Calculated properties

We ran r²SCAN on substitutional Cl on the Al site at the Σ5 (210)[001] symmetric tilt grain boundary in L1₂-ordered Al3Sc (on the most open Al site of the GB, 1 solute/1.12 nm²) (remark: not checked against measurements) and found that its segregation energy E_seg (zero: solute substituting in bulk Al3Sc, negative: bound) is -1.05 eV.